According to rSCAN, BaPbHfZrO6 (Pmmm) (+1% uniaxial strain along [010]) (remark: doubtful) has a hole mass (harmonic mean over directions) of 1.665 m_e. At the r2SCAN level, L10 GaMn (P4/mmm, No. 123) shows a density of states within about 0.2 eV of the Fermi level of 0.476 states/eV per atom, a mean Fermi velocity of 5.513 10⁵ m/s, a spin polarisation near the Fermi level of -22.69 % and a largest spin moment on one atom of 3.039 μB. According to PET-OMat-S (machine-learned potential), lutetium scandate (LuScO3) (R3m, No. 160) (+3% uniaxial strain along [0001], other dimensions held) has an energy relative to the unstrained cell of 7.578 meV/atom and a uniaxial stress, positive in tension of 6.028 GPa. At the PET-OMat-S+D3(BJ) (machine-learned potential) level, AlScN2 (R-3m, No. 166) shows an energy relative to the Cm order of -29.79 meV/atom.